{"formula": "amorphous mixed oxide of indium, gallium and zinc in the atomic proportions 2:1:1", "case": "O atom (neighbours Ga at 1.86 Å (which has 4 O), Ga at 1.97 Å (5 O), In at 2.11 Å (6 O); 2.4 Å from the defect) at an O vacancy (charge 0; the missing O was bonded to 2 Ga and 1 Zn; nearest metals Zn at 1.5 Å, Ga at 1.6 Å, Ga at 2.3 Å, Ga at 2.5 Å and Ga at 3.4 Å)", "xc": "r²SCAN ΔSCF", "remark": "not checked against measurements; a learned potential made the glass", "core-level O 1s binding-energy shift (relative to its element's mean in the defect-free film) [eV]": 0.09}